DFT results

DFT-r2SCAN predicts that Ga$_{12}$PtZn$_6$ [#148] has a Fermi-level density of states g(E$_F$) in the presence of SOC of 0.33 per eV per atom.